DFT results

orthorhombic LaTl₂Br₅ in Pnma was studied in G₀W₀@HSE06, where its minimum direct G0W0 band gap (HSE06 starting point) equals 5.28 eV and its excess of the smallest direct quasiparticle bandgap over the fundamental one in one-shot GW from HSE06 equals 0.00 eV.

monoclinic Pt₂BaP₃ in P2₁/c was studied in G₀W₀@HSE06, where its minimum direct G0W0 band gap (HSE06 starting point) equals 0.95 eV and its excess of the smallest direct quasiparticle bandgap over the fundamental one in one-shot GW from HSE06 equals 0.42 eV.